DFT results

SiO2 [P6222], +1.5% uniaxial strain along [1-100] by AM05 => CBM effective mass 0.53 m0 [experiment: SiO2 (amorphous): electron mass 0.5 m_e (film, tunnelling effective mass, thermally grown thin oxide, Fowler-Nordheim tunnelling)]
HfZr3O8 [Cmmm] by GGA-PBEsol => hole effective mass (harmonic mean over directions) 1.944 m0
beta-Sn3N4 [P6_3/m] by PET-OMat-S+D3(BJ) (machine-learned potential) => volume per atom 16.8 Å3/atom
GeSnSSe [R3m] by SevenNet-l3i5 (machine-learned potential) => incompressibility 32 GPa
TaNbC [P2/m], (001) biaxial strain, ε = +1% by GGA-PBEsol => maximum first-shell C–neighbour separation r_max 2.190 angstrom, lattice strain perpendicular to the (001) planes -0.729 %
In2Ga5As2Sb5 [Cm], -1% biaxial strain in the (100) plane by PET-OMat-S (machine-learned potential) => volume per atom 29.4 Å3/atom
Ti2TaRu3 [P4/mmm] by PET-OMAD-S (machine-learned potential) => ΔHf -0.61 eV atom⁻¹
Si2GeN4 [P2_1/m], +2% [100] uniaxial strain by GGA-PBE => CBM effective mass 0.52 m0
GaAsP2Se6 [P2_1], (100) biaxial strain, ε = +1% by GGA-PBEsol => volume per atom 24.1 Å3/atom
IrNiGeSi [Pm], (001) biaxial strain, ε = -0.75% by GGA-PBE => electronic DOS in a window of about ±0.2 eV centered on the Fermi energy 0.374 states/eV per atom, energy relative to the unstrained structure 1.418 meV per atom, avg. in-plane stress (+ = tension) -2.146 GPa
Na2Li2OSe [R3m], under 12 GPa by GGA-PBEsol => volume change -19.18 %
GeSi3O8 [C2/m] by GLLB-SC => calculated band gap 6.55 eV
TaWAs2 [Pmm2], (100) biaxial strain, ε = -2.4% by PET-OMat-S (machine-learned potential) => volume per atom 16.6 Å3/atom
TaWCo6 [P-6m2], (0001) biaxial strain, ε = +0.75% by rSCAN => electronic DOS in a window of about ±0.2 eV centered on the Fermi energy 0.876 states/eV per atom
HfNbC2 [P4/mmm] by RPBE => electronic DOS in a window of about ±0.2 eV centered on the Fermi energy 0.305 states/eV per atom, mean Fermi speed 6.984 10⁵ m/s, GH 191.8 GPa, E_VRH 462.4 GPa, elastic modulus C11 506.6 GPa, elastic modulus C12 157.8 GPa
MgGeO3 [Cm], -0.5% uniaxial strain along [100] by rigid-ion Morse (force field) => energy relative to the unstrained structure 0.111 meV per atom, longitudinal stress in uniaxial tension (+) or compression (−) -0.656 GPa